We ran PBEsol on HgCd2S2Se in I-4m2 (remark: doubtful: the gap is so narrow that the bands may be inverted) and found that its hole mass (harmonic mean over directions) is 0.094 m_e.
When Zr5TaSi4 in P4/m is calculated with LDA, the formation energy is -0.92 eV per atom.